crystal & symmetry & method & Debye temperature derived from elastic moduli [K] \\
\hline
VPd & Pnma, #62 & DFT (PBEsol) & 397.3 \\
GaAlNSb & Cc, #9 & DFT (PBEsol) & 379.9 \\
ZrGe3O8 & P2, #3 & hybrid DFT (HSE06) & 598.3 \\
La4BBrCl4 & C2/m & DFT (PBEsol) & 162.8 \\
TaW2 & P2_1/m, #11 & DFT (r2SCAN) & 343.3 \\
K2TaNbO6 & Fm-3m & hybrid DFT (HSE06) & 674.8 \\
HfZrTi6Mn4 & I4/mmm, #139 & hybrid DFT (HSE06) & 410.9 \\
RuC2 & Pmmn & DFT (PBEsol) & 593.1 \\
Ca3Bi3As2PSeS2 & P1, #1 & hybrid DFT (HSE06) & 271.0 \\
La3IrPt2 & C2/m, #12 & DFT (PBEsol) & 184.2 \\
Ca3Zn & Pnma & DFT (PBEsol) & 214.2 \\
CuAgAl2Te4 & I-4 & DFT (r2SCAN) & 221.5 \\
Cs4BeAs2 & R-3m, #166 & DFT (PBEsol) & 122.6 \\
WRhAl2 & Cmmm, #65 & DFT (PBEsol) & 385.8 \\
La3GeS2 & Immm, #71 & DFT (PBEsol) & 299.3 \\
MgY2Au & P4/mmm & DFT (PBEsol) & 232.9 \\
Ta5Cu & C2/m & DFT (PBEsol) & 263.0 \\
BaCaCdPBi & Cmc2_1, #36 & SevenNet-0 (machine-learned potential) & 132.2 \\
Ag2ClI & I-42d, #122 & DFT (PBEsol) & 101.0 \\
NbMo5 & C2/m, #12 & DFT (r2SCAN) & 453.5 \\
La4Y2C3Se3 & C2/m, #12 & DFT (PBEsol) & 335.1 \\
Y2GeSb & Cmcm, #63 & DFT (PBEsol) & 292.2 \\
Ba2Ga2O5 & C2/m, #12 & MACE-MPA-0 (machine-learned potential) & 353.1 \\
In4Al2P3Sb3 & R3, #146 & PET-OMAD-S (machine-learned potential) & 233.0 \\
La8Al2Sb2Se3S & C2/m, #12 & MACE-MPA-0 (machine-learned potential) & 223.6 \\
Zr2Ru3NiSiGe2 & Pm, #6 & DFT (r2SCAN) & 353.6 \\
Cs2PdTeSe & Pmc2_1, #26 & DFT (r2SCAN) & 117.4 \\
Fe3Co6Ni2Pd4 & Cm, #8 & EAM (force field) & 335.5 \\
Ag2Hg6BiSbO12 & R-3 & SevenNet-l3i5+D3(BJ) (machine-learned potential) & 195.8 \\
Fe2PtNi5 & Pbam & MACE-MPA-0 (machine-learned potential) & 445.9 \\
Pd3Ag2Hg2 & C2/c, #15 & PET-MAD-S 1.6 (machine-learned potential) & 201.8 \\
Ca2Mg3Au2Ga & Cm, #8 & DFT (PBEsol) & 227.9 \\